DFT results

We ran r²SCAN+rVV10 on the reaction Hf(NEtMe)4 → C12H31HfN4* + H* (by C-H scission; Hf(NEtMe)4 = tetrakis(ethylmethylamido)hafnium) at a full inhibitor layer of trimethoxy(propyl)silane (bound by Si(nPr)(OMe)3 → SiC6H15O3* + ½ H2; 1.9 per nm²) on clean (0001) facet of Ru (supercell area of 1.57 nm²) (remark: an unconfirmed saddle; the inhibitors move aside, over an unknown barrier) and found that its transition-state Bader charge of the reacting C atom is -0.16 e and its transition-state Bader charge of the reacting H atom is -0.06 e.
We ran r²SCAN+rVV10 on the reaction HfCp(NMe2)3 → C11H22HfN3* + H* (by C-H scission; HfCp(NMe2)3 = (cyclopentadienyl)tris(dimethylamido)hafnium) at a full inhibitor layer of butanethiol (bound by BuSH → C4H9* + S* + ½ H2; 2.7 per nm²), less one molecule per cell, on clean (110) facet of W (supercell area of 1.48 nm²) (remark: an unconfirmed saddle) and found that its transition-state Bader charge of the reacting C atom is -0.50 e and its transition-state Bader charge of the reacting H atom is -0.14 e.
When the etch step (*C)3Si(OH) + HF(g) → (*C)2SiF(OH) + *CH (HF breaking the Si-C back bond) on 4H-SiC(0001), with one OH on each top Si atom (0.98 nm² cell) is calculated with r²SCAN+rVV10 (remark: on the hexagonally stacked one of this polytype's two terraces; charges from the smooth valence density), the transition-state Bader charge q of the reacting carbon atom is -2.60 e, the transition-state Bader charge q of the reacting silicon atom is 2.88 e, the transition-state Bader charge q of the reacting fluorine atom is -0.80 e and the transition-state Bader charge q of the reacting hydrogen atom is 0.56 e.